HSE06-D3(BJ) on r²SCAN+rVV10 geometries gives a bilayer of α-In2Se3-type In2S3 (fourfold side down) on α-In2Se3-type In2S3 (fourfold side up) in AcBbA AbBcA stacking (at -2% biaxial strain, sites lettered from the bottom, anions in capitals) (remark: not checked against measurements; a layer's own planes slip at some shifts, so it may keep its form only by symmetry; sensitive to the layer spacing, which this method didn't relax) an energy difference from the AcBbA BcCaB-stacked bilayer of 118.14 meV per unit cell.